4H-SiC(11-20) surface with all other sites capped by H, band of the bend of SiH bonded to three C (mixed with the motion of the slab's own bonds; skeletal bend at C bonded to four Si; the 2nd highest in wavenumber of 3 such; 8 modes per cell) at the reacting site after the step SiH4(g) → SiH3* + H* (at two bonded surface atoms (bare Si and bare C)), 1.1 nm² cell / r2SCAN+rVV10 (remark: the product may have lower forms; less sure, as it couples to atoms that were held) / harmonic wavenumber of the lowest mode in the band: 781 cm-1 / max. harmonic freq. in the band: 874 cm-1
reaction MoO2Br2(g) + 2/9 (CH3)3CNH2(g) → Mo(s) + 8/9 CO2(g) + 1/9 N2(g) + 2 HBr(g) + 2/9 H2O(g) / r2SCAN+rVV10//rev-vdW-DF2 (remark: this method missed its lab check, putting depositions too far uphill) / reaction energy (electronic): 2.10 eV / Gibbs reaction energy at 200 °C, all gases at 1 bar each: 0.67 eV / Gibbs reaction energy at 300 °C, all gases at 1 bar each: 0.42 eV / Gibbs reaction energy at 400 °C, all gases at 1 bar each: 0.17 eV
AlCl₃ adsorbed on the clean adatom–rest-atom reconstructed Si(111)-(2×2) surface, coverage 0.65 per nm², intact / RPBE-D3//r2SCAN+rVV10 (remark: the same calculation in r2SCAN+rVV10 missed its lab check) / adsorption energy referenced to half a gas-phase Al₂Cl₆ molecule: -1.19 eV
Cu₂O(100) with 5.6 bridging OH/nm² (model of native copper oxide), reaction C6H6N* + H* → aniline at a full inhibitor layer of aniline (bound by aniline + OH* → C6H6N* + H2O; 4.2 per nm²), 1.43 nm² cell / transition-state theory on optB88-vdW//r2SCAN+rVV10 (remark: r2SCAN+rVV10 missed its lab check on layers' densities and losses) / E_a for desorption of the gaseous product (Arrhenius, 250 °C): 1.77 eV / log10[k_des(product) (s⁻¹)] at 250 °C: 1.4
Ti(NH2)I2 adsorbed on N/Ti-terminated TiN(100) / optB88-vdW//rev-vdW-DF2 (remark: the same calculation in rev-vdW-DF2 missed its lab check) / formation energy referenced to solid Ti and gas-phase HI, NH₃ and H₂: -5.60 eV
gas-phase fragmentation of Ga(NH₃) into atomic gallium and NH₃ / ωB97M-V//ωB97X-D3(BJ) (remark: not checked against measurements) / BDE at 0 K: 0.32 eV
neutral Cl atom interacting with a neutral Rh atom in vacuum, lowest electronic state found, relative to the separate atoms / scalar-relativistic r2SCAN (remark: not checked against measurements) / potential energy of interaction with the atoms 0.6 Å apart: 793.3 eV / potential energy of interaction with the atoms 0.7 Å apart: 480.3 eV / potential energy of interaction with the atoms 0.8 Å apart: 289.6 eV / potential energy of interaction with the atoms 0.9 Å apart: 172.2 eV / potential energy of interaction with the atoms 1 Å apart: 103.9 eV / potential energy of interaction with the atoms 1.1 Å apart: 63.57 eV
gas-phase dissociative ionization e⁻ + GeMe3(NCO) → GeMe2(NCO) + CH3⁺ + 2 e⁻ / ωB97M-V//ωB97X-D3(BJ) (remark: not checked against measurements) / thermodynamic threshold (T = 0 K): 13.16 eV
pristine Au(111), ordered monolayer of the phosphonic acid C18H39O3P (R-PO(OH)2 → RPO3H* + ½ H2, R = octadecyl), 4.58 molecules per nm², 1 per cell / optB88-vdW on rev-vdW-DF2 geometries (remark: this kind of calculation missed its lab check; such changes were mostly too negative; noisy by about 0.05 eV; without the herringbone reconstruction) / ΔΦ: -1.10 eV
substitutional Ta impurity at a lattice site 0.7 Å beneath the (10-10) surface of Ru / rev-vdW-DF2 (remark: this method missed its lab check on pure metals) / E_sub (Ta replacing Ru, solid Ta and Ru as references): -1.20 eV / seg. energy (ref. like site at depth 4.6 Å, negative favors this site): -0.45 eV
carbon occupying interstitial sites at the (011) twin boundary of MnP-structured NiSi, 3.01 solute atoms per nm² / DFT (r2SCAN) / closest C-Si approach: 1.85 Å / closest C-Ni approach: 1.94 Å / C solute Bader net charge: -2.12 e / change in grain boundary normal expansion with respect to the clean boundary: 0.31 Å
hydroxylated (101) surface of α-cristobalite SiO₂ with 4.9 single silanol groups nm⁻², etch step (*O)2SiF2 + HF(g) → (*O)SiF3 + *OH (HF breaking the Si-O back bond; once the site has reacted with 1 HF), 1.63 nm² cell / ωB97M-V//r2SCAN+rVV10 (remark: r2SCAN+rVV10 missed its lab check on barriers; a higher saddle may lie on the way) / activation energy E_a, referenced to the adsorbed state: 1.43 eV / transition-state energy relative to the separated reactants: 0.85 eV / transition-state energy relative to the final state, E_TS − E_FS: 1.10 eV
gas-phase reaction MoO2Br2 + SiF(OH)(OSiH3)2 → MoO(OSiF(OSiH3)2)(OH)Br2, second reactant: a molecular model of a silanol beside a fluoride; surface modeled: silica / transition-state theory with Eckart tunneling on PW6B95-D3(BJ)//ωB97X-D3(BJ) (remark: not checked against measurements) / base-10 logarithm of the limiting high-pressure rate constant k_∞ in cm³ molecule⁻¹ s⁻¹ at 100 °C: -24.8 / base-10 logarithm of the limiting high-pressure rate constant k_∞ in cm³ molecule⁻¹ s⁻¹ at 200 °C: -23.4 / base-10 logarithm of the limiting high-pressure rate constant k_∞ in cm³ molecule⁻¹ s⁻¹ at 300 °C: -22.4 / base-10 logarithm of the limiting high-pressure rate constant k_∞ in cm³ molecule⁻¹ s⁻¹ at 400 °C: -21.7
hydroxylated α-Al₂O₃(0001) slab with 15.3 bridging OH per nm² of surface, ordered monolayer of the silanetriol C11H26O3Si (O-H* + R-Si(OH)3 → O-Si(OH)2R* + H2O, R = undecyl) / optB88-vdW on rev-vdW-DF2 geometries (remark: this kind of calculation missed its lab check; the silanes aren't cross-linked) / optimal packing density in terms of energy per molecule, comparing 3.41 and 5.11: 3.41 molecules/nm²
SiHI(ads) → SiH(ads) + I(ads) on Si-terminated tetragonal MoSi₂(112) / rev-vdW-DF2 (remark: this method missed its lab check; the surface itself rearranges) / intrinsic activation energy of the surface step, from the adsorbed reactant: 0.13 eV
cyclohexa-1,3-diene on the Ir(211) surface, 1.82 nm² cell, chd: 1,3-cyclohexadiene / rev-vdW-DF2 (remark: a forced packing, past saturation) / work function at an adsorbate density of 4.4 nm⁻²: 3.88 eV / average Bader charge per adsorbate at a coverage of 4.4 nm⁻²: -0.19 e
amorphous InGaZnO4 (cooled at 270 K/ps), O atom (bonded to 1 In and 2 Ga at 1.85 to 2.09 Å), defect-free, quenched sample 6 / r2SCAN with semicore states (remark: such values missed their lab check; a learned potential made the glass) / ¹⁷O C_Q: 6.09 MHz
amorphous HfO2 on amorphous Al2O3, O atom (bonded to 1 Al at 1.84 Å and 3 Hf at 2.07 to 2.46 Å; 0.5 Å into the amorphous HfO2 from the interface) in a stack / HSE06 ΔSCF (remark: atoms' shifts narrowly missed their lab check; one small model of the interface) / core-level shift (CLS) of O 1s from its mean binding energy at interior sites of the amorphous HfO₂: 0.61 eV
ZnO (wurtzite), Li content 25% and B content 25% of cation sites, stress-free, one quasi-random Zn24Li12B12O48 cell / hybrid DFT (HSE06) (remark: this method missed its lab check) / computed band gap (counting any defect levels): 3.59 eV
planar-constrained layered hexagonal phase of GaN with scandium occupying entire c-axis columns at a cation fraction of 25%, stress-free, Ga36Sc12N48 cell / r2SCAN+rVV10 / CN_eff(Ga): 4.0 / average bond distance of Ga to its bonded neighbors: 1.990 Å / CN_eff(Sc): 4.6 / average bond distance of Sc to its bonded neighbors: 2.117 Å / CN_eff(N): 4.1 / average bond distance of N to its bonded neighbors: 2.018 Å
Ta(CH3C(CH2)CH3)Cl4 adsorbed on Al-terminated Al3Ta(110) / optB88-vdW//rev-vdW-DF2 (remark: the same calculation in rev-vdW-DF2 missed its lab check; some starts fell apart, so it may be short-lived) / formation energy referenced to solid Ta and gas-phase CH₄, HCl and H₂: -2.42 eV
transition structure of the gas-phase Al(CH₃)₃ + Si(OH)(CH₃)(OSiH₃)₂ → Al(OSi(CH₃)(OSiH₃)₂)(CH₃)₂ + CH₄ reaction, singlet path; second reactant: a molecular model of a silanol beside a methyl; surface modeled: a low-k organosilicate / ωB97X-D3(BJ) / d(H–C) of the forming bond: 1.54 Å / Mayer bond order of the forming H-C bond: 0.35
otherwise clean Si(001)-2×1, with its top two layers of Ge, reaction Cl* + H* → HCl(g) (recombinative desorption) at the two atoms of one dimer (Ge-Cl and Ge-H), 2.36 nm² cell / transition-state theory on rev-vdW-DF2//r2SCAN+rVV10 (remark: r2SCAN+rVV10 missed its lab check on barriers; the products lie above the transition state) / log10 of the rate coefficient for crossing the barrier, in s⁻¹, at 400 °C: 3.0 / log10 of the rate coefficient for crossing the barrier, in s⁻¹, at 600 °C: 5.3 / log10 of the rate coefficient for crossing the barrier, in s⁻¹, at 800 °C: 6.8 / log10 of the rate coefficient for crossing the barrier, in s⁻¹, at 1000 °C: 7.8
beta-silicon nitride (space group P6₃/m, no. 176), iridium in an interstitial position, net spin 1 μB at charge +2 and 2 μB at charge +1 / HISS (remark: this method missed its lab check) / E(2+/+) - E_VBM: 1.96 eV / E_CBM - E(2+/+): 4.67 eV
2L BN (parallel, Ab/Bc), at -2% biaxial strain, sites lettered from the bottom, anions in capitals / rev-vdW-DF2 (remark: not checked against measurements; sensitive to the choice of valence shells) / interlayer spacing d (between the facing atomic planes): 3.280 Å
neutral Kr atom interacting with a neutral In atom in vacuum, lowest electronic state found, classical scattering by the repulsive part of the potential, by centre-of-mass energy / scalar-relativistic PBE0 (remark: not checked against measurements) / elastic momentum-transfer cross section Q_m at 100 eV: 5.09 Å² / elastic momentum-transfer cross section Q_m at 300 eV: 3.15 Å² / elastic momentum-transfer cross section Q_m at 1000 eV: 1.76 Å² / elastic momentum-transfer cross section Q_m at 3000 eV: 0.919 Å²
surface reaction CH₂NC(CH₃)NC_ads → CHNC(CH₃)NC_ads + H_ads on CoSi(100), Co/Si termination / rev-vdW-DF2 / C-H separation at the saddle point for the dissociating bond: 1.62 Å / ν_imag of the transition state (magnitude, slab frozen): 764 cm-1 / net atomic Bader charges summed over the adsorbate in the transition state: -1.36 e / change in forward activation energy on including zero-point energy: -0.13 eV
gas-phase dissociative ionization e⁻ + SiCl3(OtBu) → SiCl3 + OtBu⁺ (rearranged) + 2 e⁻ / PBE0-D3(BJ)//ωB97X-D3(BJ) (remark: not checked against measurements) / thermodynamic threshold (T = 0 K): 10.72 eV
substitutional F at the O site in a-InGaZnO with In:Ga:Zn = 5:1:6, at an O site originally bonded to Zn at 1.97 Å, In at 2.05 Å, In at 2.12 Å, Zn at 2.33 Å / DD-PBE0 (remark: a learned potential made the glass; not checked against measurements; one site in one model; includes a lasting rearrangement of the glass) / E_CBM - E(+/−): -0.99 eV
capture of a free electron by vapor-phase SiH(NCO) with dissociation to SiH⁻ + NCO / PBE0-D3(BJ)//ωB97X-D3(BJ) (remark: not checked against measurements) / thermodynamic threshold (T = 0 K): 3.31 eV
a (001) superlattice of rock-salt MgO and CaO, 2 and 2 cation planes in turn, stress-free, space group P4/nmm, pseudocubic axes a ≤ b / DFT (PBEsol) (remark: the same calculation in PBEsol on the r2SCAN+rVV10 structure missed its lab check) / aa component of the electronic dielectric tensor: 3.69 / optical dielectric constant along the b axis: 3.69 / ε_∞ (E ∥ c): 3.58
InGaZnO₄ (R3m) containing 3.1×10²¹ cm⁻³ of Se_O defects (6.25% of O sites), crystal with Ga and Zn in separate layers, periodic array of neutral dopants, site beside 1 Ga and 3 Zn, at the undoped r2SCAN lattice, site symmetry 3m, no spin-orbit coupling / HSE06 on r2SCAN geometries (remark: not checked against measurements; another form is close in energy, and other methods may prefer it; the valence band edge is ill-defined) / computed mean energy of the third-lowest impurity band in the gap (above the valence band edge): 0.790 eV / computed bottom of the third-lowest impurity band in the gap (above the valence band edge): 0.540 eV / computed top of the third-lowest impurity band in the gap (above the valence band edge): 0.990 eV / filling of the third-lowest impurity band in the gap: 100 % / share on Se of the third-lowest impurity band in the gap: 37 % / share on Se's neighbors of the third-lowest impurity band in the gap: 20 %